DFT results

HfAsI in No. 156, biaxially strained by -1% in the (0001) plane | PET-OMAD-S+D3(BJ) (machine-learned potential) | average volume per atom: 25.1 Å³ per atom